Task: estimate the PBEsol result for the La-Co-Pd compound La3Co7Pd2 (R-3m, #166) (using the La3Ir7Pd2 cell parameters).
Answer: density of states within about 0.4 eV of the Fermi level 1.348 states/eV per atom, spin polarisation near the Fermi level -64.72 % and largest spin moment on one atom 1.454 μB

Q: What does WC give for indium monoarsenide (Cmcm, #63)?
A: The density of states within about 0.4 eV of the Fermi level is 0.387 states/eV per atom.

Task: estimate the r²SCAN result for the Mn-Fe-Pt-Co compound MnFePtCo (Imm2, #44) (uniaxially strained by -3.6% along [100], zero transverse strain).
Answer: density of states within about 0.4 eV of the Fermi level 0.913 states/eV per atom and largest spin moment on one atom 3.270 μB

Task: estimate the AM05 result for Ni8AuInSn2 (P3m1).
Answer: density of states within about 0.4 eV of the Fermi level 0.959 states/eV per atom

Q: What does LDA give for Nb10PdPt (C2/m)?
A: The density of states within about 0.4 eV of the Fermi level is 0.937 states/eV per atom.

Q: What does GFN1-xTB (tight binding) give for the vanadium tungsten selenide VW3Se8 (Imm2, #44)?
A: The density of states within about 0.4 eV of the Fermi level is 0.415 states/eV per atom.

Q: What does LDA give for the neptunium manganese silicide NpMn2Si2 (P4/mmm, #123)?
A: The density of states within about 0.4 eV of the Fermi level is 1.873 states/eV per atom, the spin polarisation near the Fermi level is 0.08 % and the largest spin moment on one atom is 3.024 μB.

Q: What does LDA give for the zinc iridium bromide ZnIrBr6 (R-3, #148)?
A: The density of states within about 0.4 eV of the Fermi level is 0.553 states/eV per atom.